Computed values

1. LuHOSe in P21/m: HSE06 computed minimum direct band gap 3.772 eV
2. zinc blende SiGe: r2SCAN computed minimum direct band gap 2.151 eV
3. rock salt PbSe in Fm-3m, no. 225: PBEsol+SOC (remark: doubtful: the gap is so narrow that the bands may be crossed or inverted) computed minimum direct band gap 0.041 eV; vs experiment: smallest direct gap 0.29 eV (rocksalt, 300 K, direct)
4. Cs2HgSiSe4 in I-4, on the lattice of Cs2HgGeSe4: HSE06 computed minimum direct band gap 2.331 eV
5. rhombohedral Sc₂ZnO₄ in R3m, no. 160, under 12 GPa pressure: r2SCAN computed minimum direct band gap 3.773 eV
6. rhombohedral HfSi₅C₆ in R3, no. 146, biaxial ε∥ = -3%, (0001) plane: GW (G₀W₀@PBE) computed minimum direct band gap 2.848 eV
7. rhombohedral RbAlIn₂I₆ in R3, no. 146: r2SCAN computed minimum direct band gap 2.231 eV
8. AlBNP in P3m1, -1% uniaxial strain along [1-100]: HSE06 computed minimum direct band gap 2.232 eV